Calculated properties

Compound  System  Theory  Remark  Change in Gibbs free energy for reaction plus byproduct release to the gas at 1 bar per gaseous species and 25 °C [eV]  Change in Gibbs free energy for reaction plus byproduct release to the gas at 1 bar per gaseous species and 400 °C [eV]  Change in Gibbs free energy for reaction plus byproduct release to the gas at 1 bar per gaseous species and 900 °C [eV]
hydrogenated amorphous silicon carbon nitride (SiCN:H) with 39 at.% H (model composition Si₃₆N₂₂C₂₈H₅₄)  reaction Si-H + HBr → Si-Br + H2 of one molecule with one Si-H bond, local environment of one 1.49 Å bond selected for low product-state energy: target Si linked to 1 H and 3 N, outgoing H to 1 Si  r2SCAN+rVV10  this method missed its lab check on reaction energies; the glass is a bond-switching model  -1.16  -1.07  -0.98